## Sr<sub>3</sub>CaMn<sub>2</sub>FeO<sub>10</sub> [I4mm]
r2SCAN+U results
resistivity times mean free path along worst axis: 716 ×10⁻¹⁶ Ω m²
spin polarisation of current: 100 %

## Ba6Sb2I3Cl [C2/m]
r2SCAN+rVV10 results
resistivity times mean free path along worst axis: 43.5 ×10⁻¹⁶ Ω m²

## Pd<sub>2</sub>TiIn [P6<sub>3</sub>/mmc]
r2SCAN results
resistivity times mean free path along worst axis: 42.2 ×10⁻¹⁶ Ω m²

## Zr2NbGe2 [P4/mbm]
r2SCAN results
resistivity times mean free path along worst axis: 22.7 ×10⁻¹⁶ Ω m²

## Sr<sub>2</sub>Au<sub>6</sub>In [P-3m1]
r2SCAN results
resistivity times mean free path along worst axis: 28.2 ×10⁻¹⁶ Ω m²

## La6PdAg [I4/mmm]
r2SCAN results
resistivity times mean free path along worst axis: 22.0 ×10⁻¹⁶ Ω m²

## Er<sub>5</sub>Ni<sub>2</sub>Te<sub>2</sub> [Cmcm]
r2SCAN results
resistivity times mean free path along worst axis: 47.1 ×10⁻¹⁶ Ω m²

## TiFeGe [P-62m]
r2SCAN results
resistivity times mean free path along worst axis: 35.1 ×10⁻¹⁶ Ω m²